First-principles data

Calculations on Zn(Ag) in AgMn₂Hf₃ [P4/mmm] (site fraction 1/4) with PET-OMat-S (machine-learned potential) yield a ΔE_sub of -0.2 eV. With r²SCAN, we obtain for Pt substituting for Ir in SrLaIr2Ga2 [P-3m1] (1 in 8) a ΔE_sub of -1.0 eV. Calculations on Cr(Pd) in pyrite-type PdSe₂ (site fraction 1/8) with SevenNet-l3i5 (machine-learned potential) yield a ΔE_sub of -0.5 eV. With GGA-PBEsol, we obtain for Cu(Ru) (next to 3 Pt and 9 Ru) in PtRu₅ [P-62m] (site fraction 1/30) a ΔE_sub of 1.0 eV. Calculations on Pb substituting for Bi in Cu4Sn3Bi [Pmm2] (1 in 4) with HSE yield a ΔE_sub of 0.0 eV. Calculations on Zn(Al) (site 2 of 2) in Al₄BaO₇ [C2/c] (site fraction 1/8) with GGA-PBEsol yield a ΔE_sub of 6.2 eV. Calculations on Fe(Mn) in HgMnCd₂Te₄ [Pmm2] (site fraction 1/4) with GGA-PBEsol yield a ΔE_sub of 0.8 eV. With MS0, we obtain for P(As) in InAsS₄ [I-4] (site fraction 1/5) (remark: doubtful: it includes the strain energy of another functional's geometry) a ΔE_sub of -1.0 eV. With GGA-PBEsol, we obtain for Te(Po) in Rb₂PoCl₆ [I4/m] (site fraction 1/4) (remark: doubtful: the cell isn't fully relaxed) a ΔE_sub of 0.5 eV. With r²SCAN, we obtain for S(N) (site 2 of 2) in anti-bixbyite Zn₃N₂ (site fraction 1/16) (remark: doubtful) a ΔE_sub of -0.2 eV. With optPBE-vdW, we obtain for Ga substituting for Ge in LuCo2Ge2 [I4/mmm] (1 in 10) a ΔE_sub of 0.3 eV. Calculations on S(O) (site 3 of 5) in TiLu₂SiO₇ [Cm] (site fraction 1/21) with vdW-DF-C09 (remark: doubtful: it includes the strain energy of another functional's geometry) yield a ΔE_sub of 3.5 eV. Calculations on Re(Ta) in TaB₂ [P-3m1] (site fraction 1/18) with r²SCAN yield a ΔE_sub of 2.8 eV. With DFT-LDA, we obtain for Ta(Ti) in Ti₂ZrTe₆ [P-31m] (site fraction 1/6) (remark: doubtful: it includes the strain energy of another functional's geometry) a ΔE_sub of 1.4 eV. With GGA-PBEsol, we obtain for Zn(V) in bcc V (site fraction 1/32) a ΔE_sub of 0.1 eV. Calculations on Al(Zn) (site 1 of 2) in ordered Mg₀.₂Zn₀.₈O [Immm] (site fraction 1/20) with optB88-vdW (remark: doubtful: it includes the strain energy of another functional's geometry) yield a ΔE_sub of -2.9 eV. Calculations on Hf(Ta) (site 2 of 2) in Mo₈Ta₃ [C2/m] (site fraction 1/9) with r2SCAN+rVV10 (remark: doubtful: it includes the strain energy of another functional's geometry) yield a ΔE_sub of 0.3 eV. With BEEF-vdW, we obtain for Cd(Al) in AlNi₇ [Fm-3m] (site fraction 1/4) a ΔE_sub of 2.4 eV. Calculations on Si(Ga) in GaPt₃Ba₂ [Pmm2] (site fraction 1/4) with PET-OMat-S (machine-learned potential) yield a ΔE_sub of -0.2 eV. With r²SCAN, we obtain for Ni(Co) in SnCuPdCo [P3m1] (site fraction 1/9) a ΔE_sub of -1.0 eV. With optB88-vdW, we obtain for Pd(Y) in YB₆ [Pm-3m] (site fraction 1/4) (remark: doubtful: it includes the strain energy of another functional's geometry) a ΔE_sub of 3.8 eV. Calculations on vanadium incorporated on the Mo sublattice in Mo₂Ta₃ [I4/mmm] (site fraction 1/10) with DFT-LDA (remark: doubtful: it includes the strain energy of another functional's geometry) yield a ΔE_sub of 0.6 eV. Calculations on Ta(Mo) (15-fold site) in NiMo₃B₃ [Cmcm] (site fraction 1/18) with HSE yield a ΔE_sub of -0.8 eV. Calculations on Cl(Se) in Bi₂Rh₃Se₂ [C2/m] (site fraction 1/8) with HSE yield a ΔE_sub of 0.3 eV. Calculations on Ga(Zn) (site 3 of 3) in Zn₄PdCa₂Si₃ [P-4m2] (site fraction 1/12) with r²SCAN yield a ΔE_sub of -0.3 eV. Calculations on Al(Ni) (8-fold site) in Ni₃IrHf₂Si₄ [P-4m2] (site fraction 1/12) with PET-OMat-S (machine-learned potential) yield a ΔE_sub of 0.6 eV. Calculations on Ag(Au) in Zn₂AuBaGe [I4mm] (site fraction 1/5) with r²SCAN yield a ΔE_sub of 0.9 eV. Calculations on Pt(Si) in SiS₂ [P2₁/c] (site fraction 1/12) with vdW-DF-C09 (remark: doubtful: it includes the strain energy of another functional's geometry) yield a ΔE_sub of 3.3 eV. Calculations on In(Ti) in ordered Hf₀.₅Ti₀.₅SSe [P2/m] (site fraction 1/4) with rev-vdW-DF2 yield a ΔE_sub of 3.2 eV. Calculations on Ta(Y) in In₉Y₂La [P4/mmm] (site fraction 1/4) with r2SCAN+SOC (remark: doubtful: it includes the strain energy of another functional's geometry) yield a ΔE_sub of 3.4 eV. Calculations on Hf(Ca) in AgCaGe₂ [Pnma] (site fraction 1/8) with HSE yield a ΔE_sub of 1.7 eV. With PET-OMat-S (machine-learned potential), we obtain for Ag substituting for Mg in MgHfAl2 [P4/mmm] (1 in 8) a ΔE_sub of -0.2 eV.